First-principles data

RPBE//rev-vdW-DF2 run on surface reaction H2* + O* → OH* + H* on the Al-terminated RuAl(100) surface (remark: not checked against measurements) finished: reaction energy with each species adsorbed separately = -0.41 eV
r2SCAN+rVV10 run on Ti(OiPr)4 adsorbed on hydroxylated anatase TiO2(001), with 4.7 terminal OH per nm², not dissociated, surface concentration 0.39E14 cm-2 (remark: the real surface's reconstruction is left out) finished: surface deformation energy = 1.62 eV, adsorbate preparation energy = 1.15 eV, interaction energy between the deformed adsorbate and the deformed surface = -4.67 eV, nonlocal dispersion contribution to the adsorption energy = -1.05 eV
hybrid DFT (HSE06) run on monoclinic ZrO2 (space group P21/c), interstitial F, net spin 2 μB at charge +1 and 1 μB at charge 0, in a metastable form at charge 0 (remark: the same atoms are lower as another defect; the host itself traps this carrier about as well) finished: (+/0) thermodynamic transition level above the valence band edge = 0.68 eV, (+/0) thermodynamic transition level below the conduction band edge = 4.61 eV
DFT (r2SCAN) run on wurtzite ZnO co-doped with Li (16.7% of cation sites) and B (16.7% of cation sites), zero stress, one Zn32Li8B8O48 SQS supercell, coherent switching path through the planar layered-hexagonal structure (remark: the same calculation in r2SCAN+rVV10 missed its lab check; real films switch at far lower fields) finished: intrinsic switching field from the maximum slope of the energy path, forward = 22.0 MV/cm, intrinsic coercive field from max. dE/dP along the path, backward switching = 30.3 MV/cm
PBEsol ΔSCF on r2SCAN+rVV10 geometries run on pristine (010) facet of Pnma NiSi (smallest lattice constant b), Ni atom (bonded to 8 C) of intact adsorbed NiCp2, adsorbed at a surface density of 0.89 × 10¹⁴ per cm² (remark: not checked against measurements; the thin slab distorts; the surface is metastable, as it has a lower form; partly dissociated, with a bond stretched by over 18%; a charge-transfer final state, so the main line may lie higher; less sure for a transition metal in a compound) finished: EB(Ni 2p3/2) + Φ(adsorbate-free surface) − EB(Ni 2p3/2 of Ni bonded to 4 C in gas-phase Ni(CO)4) = -3.83 eV
HSE06 on r2SCAN geometries run on Sb-doped 3C-SiC (F-43m) with 3.12% of the C sites substituted (1.5×10²¹ cm⁻³), periodically doped with neutral impurities, r2SCAN cell parameters from before doping, excluding SOC (remark: this method missed its lab check) finished: electron optical mass (pristine host, rigid-band model, same carrier concentration) = 0.362 m_0, rigid-band unscreened plasma energy of the pristine host at equal electron density = 2.40 eV
HSE06 on r2SCAN+rVV10 geometries run on free-standing (0001) film of 6 cation layers cut from layered hexagonal (P63/mmc) ZnO, 3.4 x 3.4 x 4.4 Å reference cell for hkl, uncovered surfaces (remark: not checked against measurements) finished: γ_surf (mean of both faces) = 0.38 J m-2, energy above the bulk wurtzite phase (P63mc) = 211.4 meV per cation, energy of the crystal that it was cut from relative to the bulk wurtzite (P63mc) phase = 132.1 meV per cation, size of the vacuum-level shift from one face to the other = 0.02 eV
ωB97M-V//ωB97X-D3(BJ) run on reaction SiClBr⁺(g) → SiBr(g) + Cl⁺(g) (remark: not checked against measurements) finished: dissociation energy D_0 = 8.03 eV
ωB97M-V/SMD//B3LYP-D4 with no outer waters run on aqueous conversion of [Zn(C3H2O4)(H2O)4] (octahedral, singlet, ligand bound by 2 carboxyl O) to [Zn(C3H2O4)(H2O)3] (trigonal bipyramidal, singlet, ligand bound by 2 carboxyl O), balanced by liquid water; ligand, in any protonation state: malonate (remark: not checked against measurements) finished: standard Gibbs free energy change at 25 °C = 2.9 kJ/mol
rev-vdW-DF2 run on NiCl adsorbed on the CH-precovered (6.4 nm⁻²), Al/Ni-terminated NiAl(110) surface, 0.94 nm² of surface per periodic cell (remark: this method missed its lab check on clean surfaces; the surface itself rearranges; the layer rearranges into a lower form than its reference) finished: formation energy (reference species: Ni(s), HCl(g), H2(g)) = -0.60 eV, shift in adsorption energy vs. the clean surface (positive if weaker) = -0.12 eV
scalar-relativistic Hartree-Fock run on Li + Ar system (two neutral atoms in free space), lowest electronic state found, relative to the separated-atom limit (remark: not checked against measurements) finished: energy relative to the separated atoms at R = 0.25 Å = 913.4 eV, energy relative to the separated atoms at R = 0.3 Å = 635.2 eV, energy relative to the separated atoms at R = 0.35 Å = 451.1 eV, energy relative to the separated atoms at R = 0.4 Å = 326.7 eV, energy relative to the separated atoms at R = 0.45 Å = 241.6 eV, energy relative to the separated atoms at R = 0.5 Å = 182.7 eV
HSE06 at r2SCAN's lattice run on 4H-SiC, Si-vacancy pair (Si(C)–V(C)), 4H polytype, charge +2, C1 symmetry, local vibrational mode: the highest of 2, in a phonon gap (remark: its lab check passed, but had no case like this) finished: vibrational frequency in the harmonic approximation = 671 cm⁻¹
transition-state theory on r2SCAN+rVV10 run on methylated amorphous SiO2 with 2.8 × 10¹⁴ Si-CH3/cm² and 1.4 × 10¹⁴ OH/cm² (SiOCH model), reaction [C4H12NSi]* + RuCpEt(CO)2 → [C4H12NSi]Ru(C5H5)Et(CO)* + CO (RuCpEt(CO)2 = dicarbonyl(cyclopentadienyl)(ethyl)ruthenium) at a full inhibitor layer of bis(dimethylamino)dimethylsilane (bound by SiMe2(NMe2)2 + H* → SiC4H12N* + C2H7N; 0.7 per nm²), surface cell area 1.45 nm², p = 10 Pa (remark: not checked against measurements; from a constrained structure, not a true saddle; one patch of a glass that a learned potential made; the slab may have a lower form; with estimated vibrations) finished: log10 of the net rate per site in s⁻¹ at 150 °C, ignoring competing reactions = -24.1, log10 of the net rate per site in s⁻¹ at 250 °C, ignoring competing reactions = -19.8, log10 of the net rate per site in s⁻¹ at 350 °C, ignoring competing reactions = -16.8
r2SCAN+rVV10 run on acetylacetone (enol) adsorbed on bare Ir(111), not dissociated, surface concentration 0.98E14 cm-2 finished: net QTAIM charge of the adsorbate = -0.43 e, change in work function on adsorption (ΔΦ) = -1.02 eV
B2GP-PLYP-D3(BJ)//ωB97X-D3(BJ) run on gas-phase dissociation PHMe2 → PMe2 + H (remark: not checked against measurements) finished: dissociation energy at 0 K = 3.28 eV
hybrid DFT (HSE06) run on an O vacancy in amorphous In-Ga-Zn oxide (In:Ga:Zn = 2:1:1), 171-atom sample no. 3, Fermi level at the conduction band minimum, against ½O2 (remark: a learned potential made the glass; not checked against measurements) finished: defect formation energy at the lowest-energy site, q = +2 = 1.74 eV, defect formation energy at the lowest-energy site, q = 0 = 2.40 eV
ωB97X-D3(BJ) run on gaseous Si(CH3)(NH2)3 finished: μ_tot = 0.77 D
DFT (r2SCAN) run on amorphous multicomponent oxide with In, Ga and Zn cations in a mole ratio of 3:1:1, Zn atom (bonded to 4 O at 1.93 to 2.01 Å), sample 2, generated by quenching, no defect introduced (remark: such values missed their lab check; a learned potential made the glass) finished: ⁶⁷Zn quadrupolar coupling constant C_Q = 22.0 MHz, ηQ = 0.59
transition-state theory on ωB97M(2)//PBE0-D3(BJ) run on gas-phase reaction Si(NEtMe)4 → SiH(NEtMe)3 + MeN=CHMe (remark: not checked against measurements) finished: log10(k∞/s⁻¹) at 200 °C = -22.6, log10(k∞/s⁻¹) at 300 °C = -16.4, log10(k∞/s⁻¹) at 400 °C = -12.0
r2SCAN-D4//PBE0-D3(BJ) run on gas-phase reaction AlH2(NiPr2) → AlH3 + iPrN=CMe2 (remark: not checked against measurements) finished: ΔrH(298 K) = 160.4 kJ/mol
PBE0-D3(BJ)/SMD//B3LYP-D4 run on the aqueous cleavage of the Si-N bond of SiH-NH at a corner of the cage Si4(NH)6, whose other corners bear H (a cluster model of silicon nitride) by HF with H3O⁺, 3 further explicit waters, etchant at 1 mol/L, its parts already together, associative path (remark: this method missed its lab check; in ωB97M-V/SMD the path only runs downhill; ωB97M-V's Si-N barriers are far below those from measured etch rates) finished: maximum Gibbs energy rise from the reactants or any minimum to a later transition state at 25 °C = 1.2 kJ/mol, log10 of the pseudo-first-order Eyring rate constant per bond in s⁻¹ at 25 °C and 1 mol/L preassociated etchant = 12.6
scalar-relativistic r2SCAN run on N + Cu system (two neutral atoms in free space), unrestricted formalism, lowest electronic state obtained finished: expectation value of S² at a separation of 1.5 Å = 2.02
ωB97M-V//PBE0-D3(BJ) run on gaseous Ru(PhEt)(chd), PhEt: ethylbenzene, chd: 1,3-cyclohexadiene finished: ground-state 2S+1 = 1
PBE0-D3(BJ)//ωB97X-D3(BJ) run on gaseous RhF, name: rhodium monofluoride (remark: not checked against measurements; a ground state's spin is unsure; not a one-electron transition, so may not be a spectrum's first strong band) finished: VDE (anion) = 1.40 eV
DFT (r2SCAN) run on InGaZnO4 (amorphous), O atom (bonded to 3 In and 1 Zn; 3.88 Å from the defect) at an O vacancy holding one H (charge +1; as H on metal; the missing O was bonded to 2 In and 2 Zn; nearest metals Zn at 1.9 Å, In at 2.0 Å, In at 2.4 Å, Zn at 2.5 Å and Zn at 3.8 Å) (remark: such values missed their lab check; a learned potential made the glass) finished: ¹⁷O quadrupolar coupling constant C_Q = -2.09 MHz, ηQ = 0.88
hybrid DFT (HSE06) run on wurtzite GaN with 4.17% Yb on the cation sublattice, cell and ions relaxed to zero stress, single Ga46Yb2N48 SQS cell (remark: the same calculation in r2SCAN+rVV10 missed its lab check) finished: ε∞ (E ⊥ c) = 5.15, εzz^∞ (z ∥ c) = 5.28
a collision-limit estimate on PBE0-D3(BJ) run on gas-phase reaction Al(dmae)3 → Al(dmae)2 + dmae, dmae: 2-dimethylaminoethoxo (remark: not checked against measurements) finished: log10 of the upper limit to the high-pressure-limit rate constant (s⁻¹) at 200 °C = -31.4, log10 of the upper limit to the high-pressure-limit rate constant (s⁻¹) at 300 °C = -22.2, log10 of the upper limit to the high-pressure-limit rate constant (s⁻¹) at 400 °C = -15.8
RPBE on rescaled rev-vdW-DF2 geometries run on Hf in place of one Nb atom in the top plane of the Nb(110) surface (remark: the same calculation in rev-vdW-DF2 missed its lab check on pure metals) finished: reaction energy ΔE for host + Hf(s) → Hf-substituted host + Nb(s) = -0.13 eV, impurity segregation energy, E(this site) − E(same site type 4.6 Å deep) = -0.39 eV
harmonic transition-state theory on rev-vdW-DF2 run on reaction of adsorbed Mo(NH3)F to form adsorbed Mo(NH2)(HF) at the molybdenum/nitrogen-terminated (001) face of beta-phase Mo2N (remark: this method missed its lab check on barriers; probably too high; no saddle, and the path may rise further) finished: base-10 logarithm of the forward reaction rate constant in s⁻¹ at 200 °C = -3.8, base-10 logarithm of the forward reaction rate constant in s⁻¹ at 300 °C = -0.5, base-10 logarithm of the forward reaction rate constant in s⁻¹ at 400 °C = 1.7, log10(k_−1/s⁻¹), reverse step, T = 300 °C = 7.6
scalar-relativistic LDA run on In + Ta system (two neutral atoms in free space), head-on approach along the lowest potential curve found, at the stated c.m. energy (remark: not checked against measurements; lacks spin-orbit coupling, which matters here) finished: closest-approach distance at 1 eV = 2.053 Å, closest-approach distance at 3 eV = 1.945 Å, closest-approach distance at 10 eV = 1.750 Å, closest-approach distance at 30 eV = 1.509 Å, closest-approach distance at 100 eV = 1.223 Å
DFT (PBEsol) run on antipolar orthorhombic (Pbca) Hf0.5Zr0.5O2 doped with 9.38 cat.% Ca, charge-compensated by oxygen vacancies on 4.69% of the O sites, cell and ions relaxed to zero stress, single Zr15Hf14Ca3O61 SQS cell (remark: not checked against measurements; a more distorted form of the stress-free polar phase is lower) finished: energy above the polar orthorhombic phase (Pca2_1) = -35.9 meV per formula unit
HSE06-D3(BJ)//r2SCAN+rVV10 with a ωB97M-V cluster correction run on Si(110), with one H on each top Si atom, etch step (*Si)(*SiH)2SiCl + HCl(g) → (*Si)(*SiH)SiCl2 + *SiH2 (HCl breaking the Si-Si chain bond), 1.25 nm² cell (remark: not checked against measurements) finished: binding energy of the reactant to the surface (negative if bound) = -0.19 eV, reaction energy ΔEr (product relative to isolated reactants) = 0.76 eV